| Formula | Symmetry | System | Functional | Remark | Result |
|---|---|---|---|---|---|
| Cs3RbTe2 | P-4m2 | neutral Cs vacancy (site 2 of 3), 24-atom cell | DFT-PBEsol | - | net spin magnetisation per cell 0.986 μB; largest on-site spin moment 0.137 μB |
| InAl2BP4 | R3m | - | mTASK | - | calculated largest gap near EF 0.774 eV; calculated gap between the highest occupied and lowest unoccupied levels 0.774 eV |
| Mn2FeCo intermetallic | R3m | - | MACE-MPA-0 (machine-learned potential) | - | bulk elastic modulus 153 GPa |
| Sr6SeTe5 (010) | C2/m | t_film = 13.9 Å | r2SCAN+SOC | doubtful: it includes the strain energy of another functional's geometry | surface energy γ 0.63 J m-2 |
| AgZn2GaO4 | I-42m | - | DFT-PBEsol | - | electronic DOS in a window of about ±0.4 eV centered on the Fermi energy 0.309 states/eV per atom |
| InBN2 (110) | I-42d | t_film = 7.9 Å | DFT (LDA) | - | electron affinity χ 4.47 eV |
| Mn2Pd7Sn3 intermetallic | I4/mmm | - | PBEsol+DMFT | - | largest lasting magnetic moment of any d shell in the paramagnetic regime 3.985 μB; largest instantaneous d-electron local moment 4.065 μB |
| NbTeBr3 | P2/c | selenium incorporated on the tellurium sublattice (SeTe), sublattice concentration 1/8 | rVV10 | - | substitution energy E_sub -0.36 eV |
| wurtzite zinc sulfide | - | palladium incorporated on the zinc sublattice (PdZn), sublattice concentration 1/18 | DFT-PBEsol | - | net spin magnetisation per cell 2 μB; largest on-site spin moment 0.760 μB |
| molybdenum ruthenium cobalt silicide (Mo3RuCo2Si3) | P3m1 | (11-20) facet, t_film = 5.9 Å | DFT-PBEsol | - | surface energy γ 2.42 J m-2 |
| Cd4Zn4Se7Te | P3m1 | - | DFT-PBEsol | - | formation energy -0.54 eV atom⁻¹ |
| Hf2IrAl3 intermetallic | P6_3/mmc | neutral aluminum-on-iridium antisite (AlIr), supercell size: 36 atoms, reference: pure elements | DFT (LDA) | doubtful: it includes the strain energy of another functional's geometry | formation energy E_f 1.35 eV |
| Ba4Pd3 intermetallic | I-43d | neutral vacant barium site (VBa), 28-atom simulation cell, Ba-rich chemical potentials | BEEF-vdW | doubtful: it includes the strain energy of another functional's geometry | formation energy E_f 1.34 eV |
| B6AlInSb6As2 | Fmm2 | - | DFT-r2SCAN | - | average volume per atom 20.0 Å³ per atom |
| W3GeSi5 | Fmm2 | - | AM05 | - | electronic DOS in a window of about ±0.4 eV centered on the Fermi energy 0.144 states/eV per atom |
| Cr2Rh3Pt4 | C2/m | (100) surface, 8.1 Å film | DFT-r2SCAN | not the ground state; doubtful | total magnetic moment per atom 0.33 Bohr magnetons per atom |
| titanium cobalt selenide (Ti6CoSe2) | P-62m | (10-10) facet, t_film = 5.9 Å | DFT-HSE06 | - | electronic DOS in a window of about ±0.2 eV centered on the Fermi energy 1.089 states/eV per atom |
| hafnium niobium nitride (HfNbN2) | Pbcm | (010) facet, t_film = 10.5 Å | DFT-r2SCAN | - | calculated band gap 0.00 eV |
| MnIr2Co intermetallic | I-4m2 | - | DFT (LDA) | - | calculated band gap 0.00 eV |
| Ca2Zn7In intermetallic | C222 | copper incorporated on the zinc sublattice (CuZn) (site 3 of 5), sublattice concentration 1/21 | DFT-PBEsol | - | substitution energy E_sub 0.29 eV |
| In8PAs6Sb | Cm | neutral vacant arsenic site (VAs) (site 4 of 6), calculated in a cell of 32 atoms | DFT-r2SCAN | - | avg. 1NN radial relaxation around the defect (+ outward, − inward) -0.132 angstrom; maximum displacement of a host atom from its unrelaxed position 0.681 angstrom |
| IrCo5Ni4 intermetallic | P3m1 | palladium incorporated on the nickel sublattice (PdNi) (site 2 of 4), with 25% palladium | WC | - | electronic DOS in a window of about ±0.4 eV centered on the Fermi energy 1.150 states/eV per atom; spin polarization ratio near the Fermi energy -44.88 %; net spin magnetisation per cell 10.79 μB; largest on-site spin moment 1.789 μB |
| scandium titanium nitride (Sc2Ti2N3) | P-1 | oxygen incorporated on the nitrogen sublattice (ON) (next to 4 Sc and 2 Ti), sublattice concentration 1/15 | DFT-r2SCAN | - | lattice parameter a 3.122 angstrom; lattice constant b 5.280 angstrom; length of lattice vector c 5.489 angstrom; average of the 6 shortest interatomic distances from the doping site 2.217 angstrom; lattice volume change on a per-atom basis -0.222 % |
| Fe2Pt2Cu3Ni3 | Pm | - | MACE-MPA-0 (machine-learned potential) | - | formation energy 0.01 eV atom⁻¹ |